[optB88-vdW//r2SCAN+rVV10] amorphous SiO2 with 4.1 OH/nm², MoO2Cl2 adsorbed on a full inhibitor layer of CF3COOH (bound by CF3COOH + OH* → C2O2F3* + H2O; 3.4 per nm²), surface cell area 1.45 nm² (remark: not checked against measurements; one patch of a glass that a learned potential made; the slab has a lower form): molecular adsorption energy (negative if bound) = -0.53 eV
[optB88-vdW//r2SCAN+rVV10] clean Ru(0001), MoCl5 adsorbed on a full inhibitor layer of butanal (bound by butanal → C4H7O* + ½ H2; 3.8 per nm²), less one molecule per cell,, surface cell area 1.57 nm² (remark: not checked against measurements; the inhibitors move aside, over an unknown barrier): molecular adsorption energy (negative if bound) = -3.72 eV
[RPBE//r2SCAN+rVV10] clean W(110), benzaldehyde adsorbed, surface cell area 1.13 nm² (remark: not checked against measurements): molecular adsorption energy (negative if bound) = -2.15 eV
[ωB97M-V//r2SCAN+rVV10] non-crystalline Si3N4 with 4.3 surface NH2 and 4.3 surface NH per square nanometer, tricarbonyl(1,3-cyclohexadiene)ruthenium adsorbed on a full inhibitor layer of butanal (bound by butanal → C4H8O*; 0.9 per nm²), surface cell area 1.16 nm² (remark: not checked against measurements; one patch of a glass that a learned potential made; the slab has a lower form): molecular adsorption energy (negative if bound) = -0.88 eV